DFT results

When the aqueous cleavage of the Si-O bond of Si(OH)3-OSiH3 (a cluster model of SiO2) by F⁻ (no further explicit waters, etchant at 1 mol/L, associative path) is calculated with ωB97M-V/SMD//B3LYP-D4 (remark: this method missed its lab check; with so few waters the separated reactants lie too high, so the etchant seems too reactive), the Gibbs free energy of the reactant complex relative to the separated reactants at 25 °C is -40.4 kJ mol⁻¹, the relative Gibbs energy of TS1 (Si-F formation, 25 °C, separated reactants taken as zero) is -25.5 kJ mol⁻¹, the free energy of the adduct intermediate relative to the isolated reactants at 25 °C is -54.3 kJ mol⁻¹, the ΔG<sub>TS2</sub> relative to the free reactants (Si-O breaking, T = 25 °C) is -10.6 kJ mol⁻¹ and the product-complex free energy at 25 °C, referenced to the free reactants is -34.6 kJ mol⁻¹.